First-principles data

Crystal	Symmetry	System	Functional	Remark	Computed energy band gap [eV]
monoclinic SnSi2O6	No. 5	-1.5% strain along [100], no Poisson relaxation	PBE0@PBE	-	5.9
rhombohedral NaCsCl2	No. 166	-	GW (G₀W₀@PBE)	-	7.2
rhombohedral GaNi2Ti2P	No. 160	-	revPBE+U	-	0.1
orthorhombic Cr3ZrN4	No. 65	-	HSE03	not the ground state	0.0